HLE17 gives triclinic C10H14N4NiO10 [P-1, no. 2] a net moment of 0.1 μB/atom.

DFT (r2SCAN) gives monoclinic Sn4GeSiC2 [Pm, no. 6] (ε_[100] = +3%, uniaxial) a longest distance from Sn to its first shell of neighbours of 2.926 Å and a mean transverse strain of -0.844 %.

hybrid DFT (HSE06) gives UPTe [I4/mmm] (remark: doubtful: it includes the strain energy of another functional's geometry) an energy of formation of -1.1 eV/atom.

DFT (LDA) predicts that monoclinic Sc5GeSeS4 [C2/m, no. 12] has a density of states within about 0.4 eV of the Fermi level of 0.227 states/eV per atom.

PBEsol+SOC predicts that cubic HoMg2 [Fd-3m, no. 227] has a net moment of 1.1 μB/atom.

DFT-PBEsol predicts that hexagonal UNiSb [P63/mmc, no. 194] (remark: doubtful: this method may have relaxed the cell to another structure than the given one) has a density of states within about 0.2 eV of the Fermi level of 1.464 states/eV per atom.

DFT (LDA) gives rhombohedral Sr2PtAl [R3m, no. 160] a volume of 32 Å³/atom.

DFT (r2SCAN) predicts that tetragonal Nb5MoCo4 [P4/mmm, no. 123] has a lattice constant a of 3.197 Å, a lattice constant c of 14.24 Å, a density of 9.089 g/cm³, a mean distance to the nearest neighbour of 2.660 Å, a shortest distance from Nb to its first shell of neighbours of 2.627 Å and a longest distance from Nb to its first shell of neighbours of 3.197 Å.